First-principles data

r2SCAN run on NaScSi2O6 pyroxene finished: theoretical electronic band gap = 5.64 eV
r2SCAN run on In11S16 (space group P-4m2, no. 115) finished: minimum over directions of the phonon-limited resistivity ρ at 300 K (r2SCAN, with SOC correction if any) = 156.20 μΩ·cm